Calculated properties

r2SCAN+rVV10 gives the K₂Se(111)/Si(100) interface, lattice match 2 an interface separation energy of 0.663 J/m², a shortest interatomic distance across the interface of 2.47 Å and an interface dipole of -3.17 eV. r2SCAN+rVV10 predicts that the ZrOS(100)/MoSe₂(0001) interface, lattice match 2 has an interface separation energy of 0.627 J/m², a shortest interatomic distance across the interface of 2.85 Å and an interface dipole of -0.00419 eV. r2SCAN+rVV10 predicts that the Nb₂AlC(0001)/Sb₂Te₃(0001) interface (remark: this method failed a lab check: work of separation) has an interface separation energy of 1.95 J/m². r2SCAN+rVV10 with HSE06 band edges gives P-3m1 Sb2Te(0001) on P41212 TeO2(101) (remark: this method failed a lab check: a barrier's change between two metals on one substrate) an n-type SBH of 1.47 eV and a p-type SBH of 2.65 eV.